Computed values

Crystal  Symmetry  Method  Result
Y2CuAl3  Cm, no. 8  DFT-PBEsol  formation energy -0.47 eV atom⁻¹
SrPtAl3  Fmm2, no. 42  DFT-PBEsol  θD from elastic constants 307.2 K